crystal & space group & system & method & remark & result & experiment \\
\hline
V2Ti2WC5 & R3m & (0001) biaxial strain, ε = +0.8% & GFN1-xTB (tight binding) & - & V/N 9.2 Å^3/atom & - \\
Laves phase Bi2K & - & (001) biaxial strain, ε = +1.2% & PBE+D3(BJ) & doubtful: the k-mesh, or the interpolation on it, may be too coarse & strain energy Es -0.135 meV atom⁻¹; ⟨σ∥⟩ (tension positive) 0.114 GPa & - \\
rock-salt CaO & Fm-3m & +1% biaxial strain in the (001) plane & WC & - & strain energy Es 2.156 meV atom⁻¹; ⟨σ∥⟩ (tension positive) 2.498 GPa & - \\
GaSnSbTe4 & - & 2D sheet & GGA-PBE & doubtful & E_vac − EF 4.96 eV & - \\
MoZrHf2N4 & P3m1 & - & vdW-DF-C09 & - & calculated band-gap energy 0.00 eV & - \\
ScTaV2Re2 & Imm2 & +1.12% shear strain between [001] and [010] & r²SCAN & - & calculated band-gap energy 0.00 eV & - \\
La2AgGe3Si3 & Amm2 & - & GGA-PBEsol & - & formation enthalpy -0.38 eV per atom & - \\
KRuO4 & I41/a & - & r²SCAN & doubtful & D(E) averaged from about 0.4 eV below to about 0.4 eV above EF 0.428 states/eV per atom; spin polarization around the Fermi energy 82.67 % & - \\
AlIn2As2Sb & Imm2 & uniaxial strain ∥ [001]: +2%, transverse dimensions constant & CHGNet 0.3.0 (machine-learned potential) & without LO-TO splitting & highest phonon wavenumber at q = 0 (without LO–TO splitting) 254 cm⁻¹ & - \\
Pt2SSe3 & P1 & - & PBE+D3(BJ) & - & ρ_calc 9.509 g cm⁻³; mean nearest-neighbor separation 2.466 Å & - \\
AgMo7 & C2/m & +2% equibiaxial strain in (001), other strain components zero & GGA-PBEsol & - & D(E) averaged from about 0.2 eV below to about 0.2 eV above EF 0.708 states/eV per atom; strain energy Es 20.61 meV atom⁻¹; ⟨σ∥⟩ (tension positive) 10.51 GPa & - \\
W3Ge2Si4 & I4/mmm & (001) biaxial strain, ε = +2.25% & GGA-PBEsol & - & (001) out-of-plane strain -0.804 % & - \\
ScZnInO4 & R3m & +1% biaxial strain in the (0001) plane & SevenNet-l3i5 (machine-learned potential) & - & strain energy Es 2.245 meV atom⁻¹; ⟨σ∥⟩ (tension positive) 2.699 GPa & - \\
AlY2Sc3N6 & P3m1 & in the Sc3In2AlN6 lattice & GGA-PBE & - & mean nearest-neighbor separation 2.056 Å; mean Y-site bond distance (CN = 4) 2.190 Å & - \\
L12 Pt3Mn & Pm-3m & - & PET-OMat-S (machine-learned potential) & - & formation enthalpy -0.37 eV per atom & - \\
SnPtSe4 & P2/m & - & rev-vdW-DF2 & - & D(E) averaged from about 0.2 eV below to about 0.2 eV above EF 0.095 states/eV per atom & - \\
Nb5Si3 & P63/mcm & under 8 GPa pressure & GGA-PBE & - & calculated band-gap energy 0.00 eV & Nb5Si3 (I4/mcm) at ambient pressure: band gap 0 eV (metallic, no gap) \\
Ti3SnSe8 & P-4 & in the SnGe3Se8 lattice & GGA-PBEsol & - & mean nearest-neighbor separation 2.403 Å; mean Ti-site bond distance (CN = 4) 2.392 Å & - \\
RuTiSi & Pnma & sheared by +4.5% between the [001] and [010] axes & TPSS & - & D(E) averaged from about 0.4 eV below to about 0.4 eV above EF 0.580 states/eV per atom; strain energy Es 9.949 meV atom⁻¹; shear component of the stress tensor 4.871 GPa & - \\
cubic antiperovskite Ca3GeO & Pm-3m & - & DFT-LDA & doubtful & lowest ω_opt(Γ) (< 0 if imaginary) 108.7 cm⁻¹ & - \\
AlRu2Nb & P4/mmm & +2.4% uniaxial deformation along [100] & GGA-PBEsol & - & calculated band-gap energy 0.00 eV & - \\
PdNiGe2 & P21/m & -2.25% uniaxial strain along [010] & GGA-PBEsol & - & V/N 14.5 Å^3/atom & - \\
B1 CeTe & - & - & HSEsol & - & net spin moment 0.53 μB/atom & - \\
TiAl2SrO6 & P4/mmm & - & HSE & - & calculated band-gap energy 1.30 eV & - \\